According to DFT (r2SCAN), tetragonal Sr2Pt4ZnSb3 [P-4m2] has a width of the photon-energy range with hyperbolic dispersion of 0.00 eV and a ⟨ε_2^inter⟩ (800–2500 nm) of 21.